First-principles data

According to DFT-r2SCAN, MnAu6Al2 (C2/m, no. 12) has a mean Bader basin volume (Mn) of 10.8 Å³, a mean Bader basin volume (Au) of 20.9 Å³ and a mean Bader basin volume (Al) of 6.5 Å³.

According to DFT-r2SCAN, CaYNi10 (Pmmm) has a mean Bader basin volume (Ca) of 12.2 Å³, a mean Bader basin volume (Y) of 14.0 Å³ and a mean Bader basin volume (Ni) of 13.4 Å³.

At the DFT-r2SCAN level, MnPd8Zn2 (Immm, no. 71) shows a mean Bader basin volume (Mn) of 10.8 Å³, a mean Bader basin volume (Pd) of 16.6 Å³ and a mean Bader basin volume (Zn) of 10.8 Å³.

According to DFT-r2SCAN, Sc3InO (Imma, no. 74) has a mean Bader basin volume (Sc) of 14.1 Å³, a mean Bader basin volume (In) of 34.9 Å³ and a mean Bader basin volume (O) of 12.3 Å³.

At the DFT-r2SCAN level, Zr2CuAu3Al2 (P3m1, no. 156) shows a mean Bader basin volume (Zr) of 14.3 Å³, a mean Bader basin volume (Cu) of 16.3 Å³, a mean Bader basin volume (Au) of 25.7 Å³ and a mean Bader basin volume (Al) of 9.8 Å³.

According to DFT-r2SCAN, Co10GaB3 (Fm-3m, no. 225) has a mean Bader basin volume (Co) of 10.5 Å³, a mean Bader basin volume (Ga) of 11.7 Å³ and a mean Bader basin volume (B) of 7.4 Å³.

According to DFT-r2SCAN, LiCaAlH6 (P-31c, no. 163) has a mean Bader basin volume (Li) of 3.3 Å³, a mean Bader basin volume (Ca) of 14.2 Å³, a mean Bader basin volume (Al) of 4.4 Å³ and a mean Bader basin volume (H) of 11.8 Å³.

At the DFT-r2SCAN level, Ca3Zn2Ga4 (C2/m, no. 12) shows a mean Bader basin volume (Ca) of 14.4 Å³, a mean Bader basin volume (Zn) of 21.9 Å³ and a mean Bader basin volume (Ga) of 26.5 Å³.

At the DFT-r2SCAN level, MgZnO2 (P3m1, no. 156) shows a mean Bader basin volume (Mg) of 4.7 Å³, a mean Bader basin volume (Zn) of 10.4 Å³ and a mean Bader basin volume (O) of 13.8 Å³.

According to DFT-r2SCAN, Y2PdPt3Ga4 (P-4m2, no. 115) has a mean Bader basin volume (Y) of 15.6 Å³, a mean Bader basin volume (Pd) of 19.6 Å³, a mean Bader basin volume (Pt) of 25.1 Å³ and a mean Bader basin volume (Ga) of 14.2 Å³.

At the DFT-r2SCAN level, Hg3CrO4S2 (P21/c, no. 14) shows a mean Bader basin volume (Hg) of 21.8 Å³, a mean Bader basin volume (Cr) of 7.3 Å³, a mean Bader basin volume (O) of 16.0 Å³ and a mean Bader basin volume (S) of 25.0 Å³.

According to DFT-r2SCAN, BaHfRuO6 (P312, no. 149) has a mean Bader basin volume (Ba) of 25.9 Å³, a mean Bader basin volume (Hf) of 10.2 Å³, a mean Bader basin volume (Ru) of 9.4 Å³ and a mean Bader basin volume (O) of 15.9 Å³.

At the DFT-r2SCAN level, LaZn4Ge3 (P4/mmm, no. 123) shows a mean Bader basin volume (La) of 23.1 Å³, a mean Bader basin volume (Zn) of 15.8 Å³ and a mean Bader basin volume (Ge) of 22.0 Å³.

At the DFT-r2SCAN level, MgHf2In (P4/mmm) shows a mean Bader basin volume (Mg) of 6.4 Å³, a mean Bader basin volume (Hf) of 23.6 Å³ and a mean Bader basin volume (In) of 31.4 Å³.

According to DFT-r2SCAN, ZrFeSi2 (Cmce) has a mean Bader basin volume (Zr) of 13.4 Å³, a mean Bader basin volume (Fe) of 12.1 Å³ and a mean Bader basin volume (Si) of 16.0 Å³.

According to DFT-r2SCAN, La2PtCuAs2O2 (P-4m2, no. 115) has a mean Bader basin volume (La) of 19.6 Å³, a mean Bader basin volume (Pt) of 22.0 Å³, a mean Bader basin volume (Cu) of 13.3 Å³, a mean Bader basin volume (As) of 22.7 Å³ and a mean Bader basin volume (O) of 13.6 Å³.

According to r2SCAN+rVV10, CsBe2Br5 (C2, no. 5) has a mean Bader basin volume (Cs) of 38.0 Å³, a mean Bader basin volume (Be) of 2.1 Å³ and a mean Bader basin volume (Br) of 37.4 Å³.

At the r2SCAN+rVV10 level, C4H10CdCl4F6N2 (C2/c, no. 15) shows a mean Bader basin volume (N) of 12.8 Å³, a mean Bader basin volume (H) of 4.0 Å³, a mean Bader basin volume (Cd) of 15.6 Å³, a mean Bader basin volume (C) of 5.6 Å³, a mean Bader basin volume (Cl) of 31.3 Å³ and a mean Bader basin volume (F) of 15.2 Å³.

According to r2SCAN+rVV10, Tl2PaCl6 (P21/c, no. 14) has a mean Bader basin volume (Tl) of 31.4 Å³, a mean Bader basin volume (Pa) of 19.1 Å³ and a mean Bader basin volume (Cl) of 31.7 Å³.

At the DFT-r2SCAN level, RbHgZnF6 (C2/m, no. 12) shows a mean Bader basin volume (Rb) of 29.9 Å³, a mean Bader basin volume (Hg) of 16.8 Å³, a mean Bader basin volume (Zn) of 7.8 Å³ and a mean Bader basin volume (F) of 15.6 Å³.

According to DFT-r2SCAN, Y3Cu2Ag (P4/mmm) has a mean Bader basin volume (Y) of 16.9 Å³, a mean Bader basin volume (Cu) of 25.4 Å³ and a mean Bader basin volume (Ag) of 29.1 Å³.

According to r2SCAN+rVV10, K2CdHfTe4 (P2/m, no. 10) has a mean Bader basin volume (K) of 22.3 Å³, a mean Bader basin volume (Cd) of 20.1 Å³, a mean Bader basin volume (Hf) of 15.5 Å³ and a mean Bader basin volume (Te) of 45.4 Å³.

According to r2SCAN+rVV10, Ra2Cu2PuS5 (C2/m) has a mean Bader basin volume (Ra) of 29.0 Å³, a mean Bader basin volume (Cu) of 13.4 Å³, a mean Bader basin volume (Pu) of 18.8 Å³ and a mean Bader basin volume (S) of 27.0 Å³.

According to r2SCAN+rVV10, BaSrCu2Sb2 (P-3m1, no. 164) has a mean Bader basin volume (Ba) of 27.8 Å³, a mean Bader basin volume (Sr) of 19.6 Å³, a mean Bader basin volume (Cu) of 20.3 Å³ and a mean Bader basin volume (Sb) of 37.4 Å³.